DFT results

| Formula | Space group | System | Theory | Computed band gap [eV] |
|---|---|---|---|---|
| Ta5Ga2C3 | R-3m | - | DFT (r2SCAN) | 0.00 |
| MgAg2MnO4 | P2/m | (001) plane strained biaxially by -2.25% | HSE12s | 1.56 |